Crystal	Symmetry	System	Theory	Remark	Result
Ti5C4O	Immm	(001) surface, 15.2 Å film	HSEsol	-	WF 3.57 eV
GaAl₂P₂Sb(100) surface	I4̄m2, No. 119	10.0 Å film	PET-OMat-S (machine-learned potential)	-	surface energy per unit area 0.63 J m-2
L12 niobium trialuminide	-	-	AM05	-	average DOS within approximately ±0.4 eV of the Fermi level 0.544 states/eV per atom
In₇GaAs₅Sb₃	R3m, No. 160	In_As⁰ center (site 2 of 5), 48-atom cell, from the pure elements	SevenNet-l3i5 (machine-learned potential)	-	ΔE_f 1.30 eV
Na₂Ga₂O₂SSe	Pm, No. 6	V_Se⁰ center, 32-atom cell, from the pure elements	r2SCAN	-	ΔE_f 2.74 eV
CsHgFCl2	P21/m	(010) surface, 4.5 Å film	optB88-vdW	doubtful: the cells may differ in a second way, such as a distortion that only some of them made, so their differences needn't come from the stated change	electron affinity χ 3.12 eV
CaSbO4	P-1	Cl substituting for O (site 2 of 4), 1 in 16	GW (G0W0@r2SCAN)	doubtful	calculated largest energy gap near the Fermi level 2.082 eV
TaV₂SnS₈	P2/m, No. 10	-	r2SCAN+D3(BJ)-ATM	-	average DOS within approximately ±0.4 eV of the Fermi level 0.358 states/eV per atom; spin polarisation in the vicinity of the Fermi level 81.27 %; largest single-site spin moment (m_max) 1.595 Bohr magnetons
In3GaTeSe3	-	sheet	vdW-DF-cx	doubtful	IP 5.92 eV
Sc₃As₂S(101̄0) surface	P3̄m1, No. 164	6.5 Å film	r2SCAN+D3(BJ)	-	surface energy per unit area 2.20 J m-2
In₄NP₂As	Pmm2, No. 25	V_In⁰ center (next to 2 As and 2 P), 32-atom cell	HSE06	-	average DOS within approximately ±0.4 eV of the Fermi level 0.197 states/eV per atom
WS2O	P4/mmm	-	PBEsol	doubtful: the cell and its end members may not have kept one structure	energy of mixing ΔE_mix (reference states: WO₃ and WS₃, both in space group Pm3̄m) 3.674 meV/atom